When a Ga atom (bonded to 4 O; 2.42 Å from the defect) at an O vacancy with two H 3.4 and 5.8 Å away (charge +2; as one H on metal and a hydroxyl; the missing O was bonded to 2 Ga and 1 Zn; the metals nearest to the vacant site are Ga at 1.7 Å, Ga at 2.0 Å, Zn at 2.2 Å, Ga at 3.3 Å and Zn at 3.4 Å) in amorphous oxide of Ga and Zn in the atomic ratio 2:1 is calculated with HSE06 on r²SCAN geometries (remark: such values missed their lab check; a learned potential made the glass; includes a lasting rearrangement of the glass), the ⁷¹Ga quadrupolar coupling constant C_Q is 18.3 MHz.

We ran LAK on r²SCAN geometries on a Ga atom (bonded to 4 O; 3.14 Å from the defect) at interstitial H (charge -1; as H on metal; nearest metals Ga at 1.6 Å, Ga at 1.8 Å, Ga at 2.9 Å, Ga at 3.1 Å and In at 3.2 Å) in amorphous In-Ga oxide (In:Ga = 1:2) (remark: such values missed their lab check; a learned potential made the glass; usually not the lowest form at this charge; includes a lasting rearrangement of the glass) and found that its ⁷¹Ga quadrupolar coupling constant C_Q is 11.2 MHz.

When a Ga atom (bonded to 4 O at 1.84 to 1.89 Å) in amorphous Ga-Zn oxide (Ga:Zn = 1:5) (defect-free, quenched sample 4) is calculated with LAK on r²SCAN geometries (remark: such values missed their lab check; a learned potential made the glass), the ⁷¹Ga quadrupolar coupling constant C_Q is 11.1 MHz.

We ran HSE06 on r²SCAN geometries on a Ga atom (with a share of the trapped electrons; neighbours O at 1.88, 1.88 and 1.93 Å; nearest metal Ga at 2.56 Å; 1.51 Å from the defect) at an O vacancy (charge 0; the missing O was bonded to 2 In and 2 Ga; nearest metals Ga at 1.5 Å, Ga at 1.7 Å, In at 2.5 Å, In at 2.7 Å and In at 3.6 Å) in amorphous In-Ga oxide (In:Ga = 3:1) (remark: such values missed their lab check; a learned potential made the glass) and found that its ⁷¹Ga quadrupolar coupling constant C_Q is 23.3 MHz and its quadrupolar asymmetry is 0.82.

When a Ga atom (bonded to 4 O at 1.83 to 1.88 Å) in amorphous oxide of Ga and Zn in the atomic ratio 1:2 (melt-quench model no. 5, without defects) is calculated with r²SCAN with semicore states (remark: such values missed their lab check; a learned potential made the glass), the ⁷¹Ga quadrupolar coupling constant C_Q is 16.8 MHz.

We ran r²SCAN with semicore states on a Ga atom (bonded to 4 O at 1.83 to 1.87 Å) in amorphous oxide of In and Ga in the atomic ratio 2:1 (melt-quench model no. 8, without defects) (remark: such values missed their lab check; a learned potential made the glass) and found that its ⁷¹Ga quadrupolar coupling constant C_Q is 16.0 MHz.

We ran r2SCAN on a Ga atom (with a share of the trapped electrons; neighbours O at 1.86, 1.88 and 1.90 Å; nearest metal Zn at 2.45 Å; 1.64 Å from the defect) at an O vacancy (charge 0; the missing O was bonded to 1 Ga and 3 Zn; nearest metals Zn at 1.5 Å, Ga at 1.6 Å, Zn at 2.0 Å, Zn at 2.7 Å and Zn at 3.5 Å) in a-InGaZnO (In:Ga:Zn = 1:3:6) (remark: such values missed their lab check; a learned potential made the glass) and found that its ⁷¹Ga quadrupolar coupling constant C_Q is 15.0 MHz and its quadrupolar asymmetry is 0.36.

When a Ga atom (bonded to 5 O; 3.53 Å from the defect) at an O vacancy holding two H (charge 0; as two H on metals; the missing O was bonded to 2 In and 2 Ga; nearest metals Ga at 1.6 Å, Ga at 1.9 Å, In at 2.9 Å, In at 3.4 Å and In at 3.5 Å) in a-InGaZnO (In:Ga:Zn = 3:2:1) is calculated with HSE06 on r²SCAN geometries (remark: such values missed their lab check; a learned potential made the glass; includes a lasting rearrangement of the glass), the ⁷¹Ga quadrupolar coupling constant C_Q is 9.2 MHz.

When a Ga atom (bonded to 4 O at 1.83 to 1.88 Å) (the lower in coupling of 2 such) in amorphous In-Ga-Zn oxide (In:Ga:Zn = 1:1:4) (defect-free, quenched sample 5) is calculated with LAK on r²SCAN geometries (remark: such values missed their lab check; a learned potential made the glass), the ⁷¹Ga quadrupolar coupling constant C_Q is 12.2 MHz.

When a Ga atom (bonded to 4 O; 3.01 Å from the defect) at an O vacancy holding one H (charge +1; as H on metal; the missing O was bonded to 3 Ga; nearest metals Ga at 1.6 Å, Ga at 1.9 Å, Ga at 3.0 Å, Ga at 3.2 Å and Ga at 3.6 Å) in amorphous oxide of Ga and Zn in the atomic ratio 5:1 is calculated with r2SCAN (remark: such values missed their lab check; a learned potential made the glass; includes a lasting rearrangement of the glass), the ⁷¹Ga quadrupolar coupling constant C_Q is 14.9 MHz and the quadrupolar asymmetry is 0.18.

We ran r2SCAN on a Ga atom (bonded to 4 O; 2.84 Å from the defect) at an O vacancy (charge +2; the missing O was bonded to 3 Ga; nearest metals Ga at 2.4 Å, Ga at 2.7 Å, Ga at 2.8 Å, Ga at 3.0 Å and Ga at 3.0 Å) in amorphous Ga2O3 (remark: such values missed their lab check; a learned potential made the glass) and found that its ⁷¹Ga quadrupolar coupling constant C_Q is 22.2 MHz and its quadrupolar asymmetry is 0.65.

When a Ga atom (bonded to 4 O; 3.06 Å from the defect) at interstitial H (charge -1; as H on metal; nearest metals Zn at 1.6 Å, Zn at 1.8 Å, Ga at 3.1 Å, Ga at 3.1 Å and Zn at 3.3 Å) in amorphous oxide of Ga and Zn in the atomic ratio 1:1 is calculated with r2SCAN (remark: such values missed their lab check; a learned potential made the glass; usually not the lowest form at this charge), the ⁷¹Ga quadrupolar coupling constant C_Q is -15.9 MHz and the quadrupolar asymmetry is 0.41.

We ran LAK on r²SCAN geometries on a Ga atom (bonded to 4 O; 3.91 Å from the defect) at an O vacancy holding two H (charge +2; as one H on metal and a hydroxyl; the missing O was bonded to 2 Ga and 1 Zn; nearest metals Ga at 1.9 Å, Ga at 2.2 Å, Zn at 2.6 Å, Ga at 3.0 Å and Ga at 3.6 Å) in a-InGaZnO (In:Ga:Zn = 1:4:1) (remark: such values missed their lab check; a learned potential made the glass) and found that its ⁷¹Ga quadrupolar coupling constant C_Q is 17.0 MHz.

When a Ga atom (bonded to 4 O; to 5 O without the defect; 3.90 Å from the defect) at an O vacancy (charge +2; the missing O was bonded to 3 Ga; nearest metals Ga at 1.9 Å, Ga at 2.2 Å, Ga at 2.8 Å, Ga at 3.0 Å and Ga at 3.3 Å) in amorphous In-Ga oxide (In:Ga = 1:5) is calculated with r2SCAN (remark: such values missed their lab check; a learned potential made the glass; includes a lasting rearrangement of the glass), the ⁷¹Ga quadrupolar coupling constant C_Q is 19.3 MHz and the quadrupolar asymmetry is 0.16.

When a Ga atom (bonded to 5 O; 3.52 Å from the defect) at an O vacancy (charge 0; the missing O was bonded to 1 In and 2 Ga; nearest metals Ga at 1.5 Å, In at 1.6 Å, Ga at 2.6 Å, Ga at 3.3 Å and In at 3.4 Å) in amorphous oxide of In and Ga in the atomic ratio 1:1 is calculated with HSE06 on r²SCAN geometries (remark: such values missed their lab check; a learned potential made the glass), the ⁷¹Ga quadrupolar coupling constant C_Q is 21.9 MHz.

We ran r2SCAN on a Ga atom (bonded to 4 O and 1 H; to 4 O without the defect; 1.81 Å from the defect) at interstitial H (charge -1; as H on metal; nearest metals In at 1.7 Å, Ga at 1.8 Å, Ga at 2.5 Å, Zn at 3.1 Å and Ga at 3.4 Å) in a-InGaZnO (In:Ga:Zn = 1:2:1) (remark: such values missed their lab check; a learned potential made the glass; usually not the lowest form at this charge; includes a lasting rearrangement of the glass) and found that its ⁷¹Ga quadrupolar coupling constant C_Q is 18.2 MHz and its quadrupolar asymmetry is 0.35.

We ran r²SCAN with semicore states on a Ga atom (bonded to 4 O at 1.81 to 1.97 Å) in a-InGaZnO (In:Ga:Zn = 2:1:3) (melt-quench model no. 7, without defects) (remark: such values missed their lab check; a learned potential made the glass; the sign means little, as η is near 1) and found that its ⁷¹Ga quadrupolar coupling constant C_Q is 24.4 MHz.

We ran HSE06 on r²SCAN geometries on a Ga atom (bonded to 4 O; 2.87 Å from the defect) at interstitial H (charge -1; as a hydroxyl; nearest metals In at 2.6 Å, In at 2.7 Å, In at 2.7 Å, In at 2.7 Å and In at 2.7 Å) in a-InGaZnO (In:Ga:Zn = 4:1:1) (remark: such values missed their lab check; a learned potential made the glass; the structure isn't a minimum in HSE06; it may ionize in a larger cell; metals trap two of the electrons, and in HSE06 such forms are almost never as stable as charge +1) and found that its ⁷¹Ga quadrupolar coupling constant C_Q is 9.2 MHz.

When a Ga atom (with a share of the trapped electrons; neighbours O at 1.87, 1.89 and 1.90 Å; nearest metal Zn at 2.63 Å; 1.89 Å from the defect) at an O vacancy holding one H (charge -1; as H on metal; the missing O was bonded to 1 Ga and 3 Zn; nearest metals Zn at 1.6 Å, Zn at 1.8 Å, Ga at 1.9 Å, Zn at 2.0 Å and In at 3.4 Å) in a-InGaZnO4 is calculated with r2SCAN (remark: such values missed their lab check; a learned potential made the glass; metals trap two of the electrons, and in HSE06 such forms are almost never as stable as charge +1), the ⁷¹Ga quadrupolar coupling constant C_Q is -11.6 MHz and the quadrupolar asymmetry is 0.40.

We ran HSE06 on r²SCAN geometries on a Ga atom (bonded to 4 O; to 5 O without the defect; 3.92 Å from the defect) at an O vacancy (charge 0; the missing O was bonded to 2 In and 2 Zn; nearest metals In at 1.6 Å, In at 1.8 Å, Zn at 2.3 Å, Zn at 2.5 Å and Zn at 3.2 Å) in a-InGaZnO (In:Ga:Zn = 3:1:1) (remark: such values missed their lab check; a learned potential made the glass; includes a lasting rearrangement of the glass) and found that its ⁷¹Ga quadrupolar coupling constant C_Q is -13.7 MHz.

We ran r2SCAN on a Ga atom (bonded to 4 O; 2.70 Å from the defect) at an O vacancy (charge +2; the missing O was bonded to 1 In and 2 Ga; nearest metals Ga at 1.8 Å, In at 2.4 Å, Ga at 2.7 Å, Ga at 3.2 Å and In at 3.6 Å) in a-InGaZnO (In:Ga:Zn = 1:1:2) (remark: such values missed their lab check; a learned potential made the glass) and found that its ⁷¹Ga quadrupolar coupling constant C_Q is 20.0 MHz and its quadrupolar asymmetry is 0.70.